First-principles data

According to DFT-r2SCAN, PbSi<sub>3</sub>C<sub>3</sub>Sn [Pm, no. 6] (ε<sub>biax</sub> = -1% in the (001) plane) has a volume per atom of 15.8 A^3/atom.